[DFT (r2SCAN)] ScTi2N2 (space group C2/m), (311) surface: surface energy σ = 1.6 J/m^2